{"formula": "amorphous SiO2 with 4.1 OH per nm²", "case": "reaction [C4H6O2]H* + RuO4 → [C4H6O2]ORuO2(OH)* at a full inhibitor layer of butanoic acid (bound by nPrCOOH + OH* → C4H7O2* + H2O; 3.4 per nm²), less one molecule per cell,, 1.45 nm² cell", "xc": "rev-vdW-DF2//r²SCAN+rVV10", "remark": "not checked against measurements; one patch of a glass that a learned potential made; the slab has a lower form", "TS energy relative to separated reactants [eV]": 0.71, "activation barrier from the adsorbed state [eV]": 1.09, "reaction energy with the products still adsorbed, referenced to the separated reactants [eV]": -0.66}
{"formula": "bare Ru(0001)", "case": "reaction [C4H9S]* + Hf(NEtMe)4 → NEtMe* + [C4H9S]Hf(NEtMe)3 (Hf(NEtMe)4 = tetrakis(ethylmethylamido)hafnium) at a full inhibitor layer of butanethiol (bound by BuSH → C4H9S* + ½ H2; 5.7 per nm²), 1.57 nm² cell", "xc": "r²SCAN+rVV10", "remark": "not checked against measurements; a surface atom is drawn up, over an unknown barrier; an inhibitor lifts off the surface, over an unknown barrier; from a constrained structure, not a true saddle", "TS energy relative to separated reactants [eV]": 7.08, "activation barrier from the adsorbed state [eV]": 7.76}